Calculated properties

Q: What does DFT (LDA) give for the LiI (110) surface (Fm-3m, No. 225) (10.5 Å film)?
A: The ionization energy is 5.86 eV.
Experimentally, LiI (Fm-3m) has an ionisation energy of 7.3 eV (photoemission threshold).

Task: estimate the DFT-PBE result for the (010) surface of In2GaP2As (Imm2) (8.3 Å film).
Answer: ionization energy 5.02 eV

Task: estimate the DFT-PBE result for YScGeSiO7 (P1, No. 1).
Answer: energy of mixing from Y2GeSiO7 and Sc2GeSiO7 in the Cm structure -3.186 meV/atom

Q: What does SevenNet-l3i5 (machine-learned potential) give for Ba2ScGaO4F2 (I4/mmm, No. 139)?
A: The bulk modulus is 115 GPa.